{"formula": "GaAlN2", "sg": "Pmc21", "xc": "HSE06 hybrid DFT", "net spin moment [μ_B/atom]": 0.00}
{"formula": "ε1-copper germanide", "sg": "Pmmn, no. 59", "xc": "OFR2", "net spin moment [μ_B/atom]": 0.00}